Simulation summary

According to DFT-PBEsol, the band of the bend of SiH bonded to three Si (2 modes per cell) at the reacting site after the step Si-H* + MoO2Cl2 → Si-MoO2Cl* + HCl on hydrogen-terminated silicon (100)-(2×1) with one hydrogen atom at each end of every dimer (in-plane cell area of 1.2 nm²) (remark: the product may have lower forms) has an intensity-weighted band centre (harmonic) of 581 1/cm.